| compound | case | theory | remark | core-level Hf 4f7/2 binding-energy shift (relative to the substrate's own line) [eV] |
|---|---|---|---|---|
| hydroxylated monoclinic HfO2(-111), with 2.3 terminal OH and 2.3 bridging OH per nm² | surface Hf atom (bonded to 6 O, and to Br of the adsorbate; 1.6 Å below the adsorbate-free surface's top heavy atom; one of 3 alike) beside reacted SiBr4 (split into Br3Si (on Hf and O) and Br (on Hf)), coverage 0.76 per nm² | HSE06 ΔSCF on r2SCAN+rVV10 geometries | its lab check passed, but had no case like this; other products may be lower; less sure for a transition metal in a compound | 0.31 |